Within r²SCAN ΔSCF on r²SCAN+rVV10 geometries, a C atom (in C8H20HfO4; bonded to 2 H, O and C; C-O 1.45 Å, C-C 1.51 Å) of reacted Hf(OEt)4 (split into C6H15HfO3 (on O) and C2H5O (on Si)) on amorphous SiO$_{2}$ surface with OH at an areal density of 4.1 nm⁻² (adsorption density 0.34 nm⁻²) (remark: its lab check passed, but had no case like this; one small patch, and a learned potential made the glass; the surface is metastable, as it has a lower form; other products may be lower) is found to have a C 1s binding energy (referenced to the vacuum level of the adsorbate-free surface, calibrated to one measured line) of 292.20 eV.
An interstitial B atom in 4H-silicon carbide (μ$_{tot}$(q = 0) = 1 μB, μ$_{tot}$(q = -1) = 0 μB) was studied in HISS (remark: one charge is never the lowest (negative U); such values missed their lab check), where its E$_{opt}$ (vertical), electron photoionization to the conduction band from charge -1 equals 1.90 eV and its vertical photoluminescence energy for hole capture at charge -1 equals 1.78 eV.
Within TASK, a V_Ge center in the near-interface region of SiO$_{2}$-on-Si$_{0.75}$Ge$_{0.25}$(001) with Si$_{0.75}$Ge$_{0.25}$ strained in plane to Si (at a depth of 0.5 Å in the Si$_{0.75}$Ge$_{0.25}$ from interface 1, with 1 Ge + 3 Si as nearest neighbors) (remark: one site in one model; shallow levels aren't counted; includes a wider rearrangement of the stack) is found to have a sole stable charge state within the Si$_{0.75}$Ge$_{0.25}$ band gap of 0.00 e.
β-Ga2O3 (C2/m) with Mo on 1.67% of the Ga sites (6.3×10²⁰ cm⁻³) (periodic array of neutral dopants, site beside 6 O, at the undoped r2SCAN lattice, no spin-orbit coupling) was studied in LAK on r²SCAN geometries (remark: not checked against measurements), where its Mo share of the CB edge equals 0.5 % and its energy of the minority-spin conduction band edge relative to the majority-spin edge equals 0.008 eV.